Task: estimate the optPBE-vdW result for monoclinic Ag9Cu [C2/m] (at 8 GPa).
Answer: DOS near E_F (about ±0.2 eV) 0.241 states/eV per atom